First-principles data

Q: What does DFT-r2SCAN give for interstitial In near the interface of amorphous HfO2 on amorphous InGaZn4O7 (6.8 Å into the amorphous InGaZn4O7 from interface 1, bonded to 5 O at charge +3) (remark: one site in one model; shallow levels aren't counted; includes a wider rearrangement of the stack; the defect moves or rebonds away from this site)?
A: The stable charge q between the valence and conduction band edges of a-InGaZn4O7 is 3 e.